ωB97X-D3(BJ) gives gaseous BrCl⁻ (doublet, anion of: bromine monochloride) a d(Br–Cl) of 2.712 Å.